UIrGa (P-62m): calculated and measured properties

Net moment. Experiment gives 0.333 μB (saturation moment per atom, Fe2P type, polycrystal, 4.2 K, spontaneous moment). Calculations give 0 μB/atom with r2SCAN.

Band gap. Measurements give 0 eV (ZrNiAl type, a metal, no gap). Calculations give 0.00 eV with r2SCAN.